1. Sr3Cu2Zn9 (Immm): r²SCAN first-neighbor distance r(Cu–Zn) 2.47 Å, dNN(Zn–Zn) 2.59 Å, first-neighbor distance r(Sr–Zn) 3.23 Å
2. orthorhombic intermetallic TiCuGa (#74): r²SCAN magnitude of the Cu quadrupole coupling constant 15.7 MHz, highest-frequency Cu NQR line 8.39 MHz, principal component of the electric field gradient at the gallium site 3.91 ×10²¹ V/m², EFG asymmetry (Ga) 0.06, magnitude of the Ga quadrupole coupling constant 16.2 MHz, highest-frequency Ga NQR line 8.09 MHz
3. tetragonal NaPuMoO8Se (#82): r²SCAN shifted to the HSE06 gap calculated absorption edge offset above Eg 0.25 eV, photon energy hν at the 10 per micron onset of direct absorption 4.03 eV, optical absorption coefficient for vertical transitions at a wavelength of 589 nm 0.00 per μm, ideal PCE at 0.5 μm absorber thickness (direct transitions only) 5.9 %
4. BaNb3O7N (Cm): r²SCAN first-neighbor distance r(Nb–N) 1.77 Å, first-neighbor distance r(Nb–O) 1.79 Å, first-neighbor distance r(Ba–N) 2.71 Å, first-neighbor distance r(Ba–O) 2.73 Å
5. trigonal ZrHg3S2Cl6 (#164): r²SCAN+rVV10 ΔE(VB1–VB2) 0.00 eV
6. hexagonal V4SiC2P (#187): r²SCAN Im ε_inter at ħω = 0.5 eV 34, Im ε_inter at ħω = 0.75 eV 24, Im ε_inter at ħω = 1 eV 25, Im ε_inter at ħω = 1.25 eV 38, Im ε_inter at ħω = 1.5 eV 33, Im ε_inter at ħω = 2 eV 19
7. orthorhombic lanthanum platinum oxide La3PtO7 (#63): r²SCAN DOS(EF) (with SOC) 0.52 per eV per atom, E_coh (SOC) 6.09 eV atom⁻¹
8. triclinic C30H32N4O2S2 (#2): r²SCAN+rVV10 mean C Bader volume 10.2 Å3, mean H Bader volume 6.0 Å3, mean O Bader volume 12.7 Å3, mean N Bader volume 14.5 Å3, mean S Bader volume 31.1 Å3
9. LiErSn (P63mc): r²SCAN volume-specific absorption cross-section σ_abs/V of a small sphere in H₂O (400–700 nm) 18 μm²/μm³, volume-specific absorption cross-section σ_abs/V of a small sphere in H₂O (700–1350 nm) 3.8 μm²/μm³
10. cubic nickel vanadium telluride Ni3VTe4 (#215): r²SCAN perceptual lightness L* 69, CIELAB a* (+ red, − green) 13, CIELAB yellow-blue coordinate b* -1, CIELAB chroma 14
11. Sr3TiMo2O9 (C2): r²SCAN+U first-neighbor distance r(Ti–O) 1.92 Å, first-neighbor distance r(Mo–O) 1.97 Å, first-neighbor distance r(Sr–O) 2.76 Å
12. C15H11ClO2 (P-1): r²SCAN+rVV10 shear modulus 7.0 GPa, tensile modulus 18.3 GPa, Poisson coefficient 0.30, crystallographic density Dx 1.56 g cm⁻³, bulk modulus 13.1 GPa, universal elastic anisotropy index 2.5